{"formula": "Be₄MoNb", "sg": "P3̄m1", "case": "interstitial H (Hᵢ)", "xc": "r²SCAN", "interstitial hydrogen binding energy [eV]": 0.02, "lattice volume expansion due to a single hydrogen interstitial [Å³]": 2.6, "ΔM_tot of the cell on adding one H atom [Bohr magnetons]": 0.00}
{"formula": "Be₃Se₄Zn", "sg": "P4̄3m", "case": "Na on the Zn site (Na_Zn)", "xc": "the study of a defect (r²SCAN, against HSE06's band edges, with one trapped carrier's self-interaction removed)", "E_form (mid-gap Fermi level, growth conditions favoring the defect) [eV]": 0.84}
{"formula": "GaIrMg", "sg": "I2₁2₁2₁", "xc": "r²SCAN", "E_f [eV per atom]": -0.5}
{"formula": "Ti4Rh3", "sg": "I4/mmm", "xc": "r²SCAN", "ρ [g cm⁻³]": 7.92, "energy above the lowest-energy combination of other phases [meV/atom]": 26, "cohesive energy (E_coh) [eV per atom]": 5.73, "N(EF) [per eV per atom]": 0.98}
{"formula": "Co₂In₅Ti₂Zr₂", "sg": "P2/m", "xc": "r²SCAN", "ρ [g cm⁻³]": 7.66, "energy above the lowest-energy combination of other phases [meV/atom]": 41, "cohesive energy (E_coh) [eV per atom]": 4.17, "N(EF) [per eV per atom]": 0.35}
{"formula": "antiperovskite Ca3BiN", "sg": "Pm-3m", "case": "against: InP", "xc": "G0W0@r²SCAN", "computed QP gap at the G0W0 level [eV]": 1.39}
{"formula": "La₂O₅Zr", "sg": "Pnma", "case": "(100)-oriented surface", "xc": "r²SCAN+rVV10", "surface energy per unit area [J m-2]": 1.2}
{"formula": "Co₇NiSi₁₆", "sg": "Fm3̄m", "case": "interstitial Cl (Clᵢ)", "xc": "r²SCAN", "ΔM_tot of the cell on adding one Cl atom [Bohr magnetons]": 0.00}